iron cobalt nickel silicide (Fe6Co2NiSi3) (No. 44)
functional: DFT-HSE06
net magnetic moment μ: 1.50 μB/atom

hafnon (HfSiO4)
functional: HSE03
calculated E_gap: 6.93 eV
lab value: HfSiO4 (amorphous): band gap = 6.0 eV

trigonal Se, +1% axial strain in the [0001] direction
functional: r2SCAN+D3(BJ)
strain-induced change in total energy: 0.523 meV per atom
uniaxial stress σ (positive in tension): 0.617 GPa

lead tin oxide (Pb3SnO6) (No. 148), under an applied pressure of 3 GPa
functional: DFT-HSE06
a: 5.865 Å
c: 14.05 Å
ρ: 9.957 g/cm³
mean nearest-neighbor separation: 2.158 Å
shortest Pb–X distance (X in the first shell): 2.150 Å
longest Pb bond length in the first coordination shell: 2.656 Å

CdZn2S2Se (No. 44)
functional: DFT-r2SCAN
volume per atom: 22.3 Å³ per atom

Zr2AgAl (P4/mmm), +1.5% uniaxial strain along [110]
functional: DFT-r2SCAN
mean transverse strain ε_trans: -0.478 %

ordered Zn0.25Cd0.25Hg0.5Se0.25Te0.75 (No. 25)
functional: DFT-PBEsol
compression modulus: 45 GPa

Sc3Cu2Zn intermetallic (No. 123), -0.5% axial strain in the [110] direction
functional: DFT-r2SCAN
average DOS within approximately ±0.2 eV of the Fermi level: 0.628 states/eV per atom
strain-induced change in total energy: 0.092 meV per atom
uniaxial stress σ (positive in tension): -0.618 GPa

Ta2Zr5 intermetallic (No. 139)
functional: DFT-PBEsol
average DOS within approximately ±0.2 eV of the Fermi level: 1.443 states/eV per atom
Hill-averaged shear modulus G_H: 33.63 GPa
Hill-averaged Young's modulus: 91.48 GPa
elastic stiffness coefficient c11: 159.7 GPa
elastic stiffness coefficient c12: 89.75 GPa
elastic stiffness coefficient c13: 95.35 GPa

SnSiO4 (I-4), at 2.5 GPa
functional: DFT-PBEsol
lowest Γ-point phonon frequency excluding acoustic modes (imaginary reported as negative): 136.0 cm⁻¹

Sc3Ir2Cu intermetallic (No. 65)
functional: vdW-DF-cx
remark: doubtful: it includes the strain energy of another functional's geometry
ΔH_f: -0.81 eV/atom

TiAl (P21/m)
functional: DFT (LDA)
average DOS within approximately ±0.2 eV of the Fermi level: 1.038 states/eV per atom